Task: estimate the HSE06 result for monoclinic RbCu3Se2 in C2/m.
Answer: calculated smallest direct gap 1.09 eV, density 5.65 g/cm³ and decomposition energy ΔEd (compound minus competing phases) 15 meV atom⁻¹

Task: estimate the HSE06 result for γ-Y2Si2O7.
Answer: calculated smallest direct gap 6.80 eV and calculated band gap including spin-orbit coupling 6.73 eV

Task: estimate the HSE06 result for CaSnO3 in Pnma.
Answer: calculated smallest direct gap 4.33 eV, density 5.57 g/cm³ and decomposition energy ΔEd (compound minus competing phases) -9 meV atom⁻¹
Measurements on CaSnO3 (Pnma) find a density of 5.572 g/cm³ (perovskite type, X-ray cell volume).

Task: estimate the HSE06 result for AgMg2AlSe4 in I-42m.
Answer: calculated smallest direct gap 2.97 eV

Q: What does HSE06 give for Ga2Al2GeO8 in C2/m?
A: The calculated smallest direct gap is 5.03 eV, the calculated band gap including spin-orbit coupling is 4.97 eV, the density is 4.91 g/cm³ and the decomposition energy ΔEd (compound minus competing phases) is 1 meV atom⁻¹.

Q: What does HSE06 give for Ag2HgSnTeSe3 in Cm?
A: The calculated smallest direct gap is 0.28 eV.

Q: What does HSEsol give for cubic ordered Cd0.75Zn0.25Te in P-43m?
A: The calculated smallest direct gap is 1.64 eV, the calculated band gap including spin-orbit coupling is 1.33 eV, the density is 5.85 g/cm³ and the decomposition energy ΔEd (compound minus competing phases) is 7 meV atom⁻¹.

Q: What does HSE06 give for monoclinic SrAl4O7 in C2/c?
A: The calculated smallest direct gap is 5.55 eV.
In experiments on SrAl4O7 (C2/c), the optical gap is 5.11 eV (powder, doped with 15% Dy3+, combustion synthesis, UV absorption).

Task: estimate the HSE06 result for tetragonal BaSr2Ti2O7 in I4/mmm.
Answer: calculated smallest direct gap 3.57 eV, calculated band gap including spin-orbit coupling 3.38 eV, density 5.46 g/cm³ and decomposition energy ΔEd (compound minus competing phases) 12 meV atom⁻¹

Task: estimate the HSE06 result for cubic CuFeCr4Se8 in F-43m.
Answer: calculated smallest direct gap 1.23 eV and calculated band gap including spin-orbit coupling 0.50 eV

Q: What does HSE06 give for triclinic BiTiNbO6 in P1?
A: The calculated smallest direct gap is 3.84 eV, the calculated band gap including spin-orbit coupling is 3.48 eV, the density is 6.14 g/cm³ and the decomposition energy ΔEd (compound minus competing phases) is 7 meV atom⁻¹.

Q: What does r2SCAN0 give for pyrochlore Y2Hf2O7 in Fd-3m?
A: The calculated smallest direct gap is 5.94 eV, the density is 7.60 g/cm³ and the decomposition energy ΔEd (compound minus competing phases) is 34 meV atom⁻¹.

Task: estimate the HSE06 result for KNbCl6 in C2/c.
Answer: calculated smallest direct gap 3.26 eV

Q: What does r2SCAN give for rhombohedral Ho6RuO12 in R-3 (remark: 4f levels left out)?
A: The calculated smallest direct gap is 0.11 eV.

Q: What does HSE06 give for rhombohedral Na2Sb4O11 in R-3c?
A: The calculated smallest direct gap is 2.94 eV, the calculated band gap including spin-orbit coupling is 2.95 eV, the density is 5.91 g/cm³ and the decomposition energy ΔEd (compound minus competing phases) is 27 meV atom⁻¹.

Task: estimate the HSE06 result for rhombohedral Cs2Sr(CO3)2 in R-3m.
Answer: calculated smallest direct gap 6.27 eV